Simulation summary

HSE06@PBE predicts that a sheet of SnGeS4 in I41/a (1 layer) has a theoretical band gap of 2.41 eV.